Computed values

An interstitial Ta atom in diamond cubic silicon in Fd$\bar{3}$m, no. 227 (charge 0, spin 1/2, about C3v symmetry, nucleus: Si with 4 Si at 2.34 to 2.35 Å, 4.53 Å from the atom with the most spin, mean of 3 alike) was studied in r2SCAN on HSE06 geometries (remark: sensitive to the k-mesh; the isotropic part lacks core polarization), where its isotropic hyperfine interaction with the ²⁹Si nucleus equals -17.1 MHz and its anisotropic HF interaction constant b for ²⁹Si (defined by A∥ = a + 2b) equals -0.51 MHz.